When HfTi4C5 [I4/mmm] is calculated with optB88-vdW, the density of states within about 0.2 eV of the Fermi energy is 0.146 states/eV per atom.
We ran r2SCAN on a (11-20) film of CaNbB₄ (calcium niobium boride) (about 8 Å thick, with Mg for the outermost Ca) and found that its density of states within about 0.2 eV of the Fermi energy is 0.381 states/eV per atom.
We ran PBEsol+SOC on a (1 1 0)-oriented surface of tetragonal Sc₂RuCo intermetallic [P4/mmm, No. 123] (4.4 Å film) and found that its density of states within about 0.2 eV of the Fermi energy is 1.132 states/eV per atom, its largest on-site spin moment is 1.085 μB and its highest atom-resolved orbital moment mL in absolute value is 0.078 μB.
We ran r2SCAN on a (1 0 0)-oriented surface of orthorhombic In₂AlSb₃ (indium aluminum antimonide) [Pmmn, No. 59] (12.5 Å film) and found that its density of states within about 0.2 eV of the Fermi energy is 0.377 states/eV per atom.
We ran PBEsol on rhombohedral Ca₄Zn₂Al intermetallic [R3̄m, No. 166] and found that its density of states within about 0.2 eV of the Fermi energy is 0.734 states/eV per atom.
We ran HISS on TiNi2CuAl2 [Amm2] and found that its density of states within about 0.2 eV of the Fermi energy is 0.439 states/eV per atom.
We ran r2SCAN on hexagonal YbAuIn intermetallic [P6̄2m, No. 189] (remark: doubtful) and found that its density of states within about 0.2 eV of the Fermi energy is 1.671 states/eV per atom.
When the (001) surface of Nb4Pt [C2/m] (8.2 Å film) is calculated with PBEsol, the density of states within about 0.2 eV of the Fermi energy is 1.065 states/eV per atom.
When the (100) surface of Y2ScIn2 [P4/mbm] (15.6 Å film) is calculated with r2SCAN+D3(BJ), the density of states within about 0.2 eV of the Fermi energy is 0.925 states/eV per atom.
We ran PBEsol on the (11-20) surface of AuGa [P63/mmc] (7.7 Å film) and found that its density of states within about 0.2 eV of the Fermi energy is 0.355 states/eV per atom.
We ran vdW-DF-C09 on a (101̄0)-oriented surface of hexagonal YScIr intermetallic [P6̄2m, No. 189] (18.3 Å film) and found that its density of states within about 0.2 eV of the Fermi energy is 1.094 states/eV per atom.
When tetragonal V₃Cr₅ intermetallic [P4/mmm, No. 123] is calculated with PBEsol, the density of states within about 0.2 eV of the Fermi energy is 0.598 states/eV per atom, the shear modulus (VRH average) is 93.04 GPa, the E_Hill is 248.4 GPa, the c11 is 461.0 GPa, the c12 is 152.4 GPa and the c13 is 144.9 GPa.
When a (101̄0)-oriented surface of trigonal NiCu₅ intermetallic [P3̄m1, No. 164] (4.3 Å film) is calculated with r2SCAN, the density of states within about 0.2 eV of the Fermi energy is 0.549 states/eV per atom, the spin polarization near the Fermi level is -38.26 % and the largest on-site spin moment is 0.643 μB.
We ran HSE06 on rhombohedral ZrScPSe (112̄0) [R3m, No. 160] (5.5 Å film) and found that its density of states within about 0.2 eV of the Fermi energy is 0.479 states/eV per atom.
When a (1 0 0)-oriented surface of tetragonal Ta₄Pt intermetallic [I4/m, No. 87] (7.1 Å film) is calculated with PBEsol, the density of states within about 0.2 eV of the Fermi energy is 0.841 states/eV per atom.
We ran SOGGA on the (010) surface of TaCo [Cmcm] (4.1 Å film) and found that its density of states within about 0.2 eV of the Fermi energy is 1.462 states/eV per atom.